Simulation summary

Formula  Case  Theory  Remark  Distance from the emptied site to the nearest Si (after relaxation) [Å]  Distance from the emptied site to the nearest Sc (after relaxation) [Å]  Distance from the emptied site to the nearest N (after relaxation) [Å]  Distance from the emptied site to the nearest Al (after relaxation) [Å]  Distance from the moved N to the nearest Si (after relaxation) [Å]  Distance from the moved N to the nearest Ni (after relaxation) [Å]
shorted thin-film capacitor of wurtzite-structured Al$_{0.67}$Sc$_{0.33}$N(0001) with Si-terminated NiSi$_{2}$(111) as top and bottom electrodes  8 cation planes thick, ordered alloy with zigzag chains of the rarer cation, fluorite-type NiSi2 strained to fit the film, abrupt single-domain model, polarized from bottom to top, with one N moved from the film's outermost layer into the electrode at the top interface, one per 83 Å², neutral cell  r2SCAN+rVV10  not checked against measurements  2.47  2.38  2.94  2.05  1.73  1.99